Simulation summary

* rutile GeO2, Ga replacing Ge (Ga_Ge), charge 0, spin 1/2, about Cs symmetry, nucleus: Ge with 6 O at 1.83 to 2.00 Å, 2.0 Å from the atom with the most spin: DD-PBE0 on HSE06 geometries (remark: the isotropic part lacks core polarization) a_iso(⁷³Ge) 5.82 MHz, ⁷³Ge anisotropic hf coupling A_aniso (A∥ = A_iso + 2A_aniso) 0.18 MHz
* zinc-blende SiGe, Se replacing Si (Se_Si), an ordered alloy, charge +1, spin 1/2, about Td symmetry, nucleus: Ge with 4 Si at 2.40 Å, 7.69 Å from the atom with the most spin, mean of 12 alike: DFT-HSE06 (remark: the isotropic part lacks core polarization) a_iso(⁷³Ge) -1.60 MHz, ⁷³Ge anisotropic hf coupling A_aniso (A∥ = A_iso + 2A_aniso) -0.10 MHz
* diamond-cubic Ge (Fd-3m), In on Ge's site next to S on Ge's site, at the measured lattice, charge 0, spin 1/2, about C3v symmetry, nucleus: Ge with 4 Ge at 2.45 Å, 6.1 Å from the atom with the most spin, mean of 6 alike: DD-PBE0 on HSE06 geometries (remark: the cell is far too small for this state; sensitive to the k-mesh; the isotropic part lacks core polarization) a_iso(⁷³Ge) -17.4 MHz, ⁷³Ge anisotropic hf coupling A_aniso (A∥ = A_iso + 2A_aniso) -0.39 MHz